First-principles data

diamond cubic Si (space group Fd-3m), S on Si's site next to interstitial Ni, charge +1, spin 1/2, about C1 symmetry, nucleus: Si with 4 Si at 2.34 to 2.35 Å, 5.23 Å from the atom with the most spin by r2SCAN on HSE06 geometries (remark: the isotropic part lacks core polarization) → ²⁹Si Fermi contact term -17.3 MHz, anisotropic HF interaction constant b for ²⁹Si (defined by A∥ = a + 2b) -1.41 MHz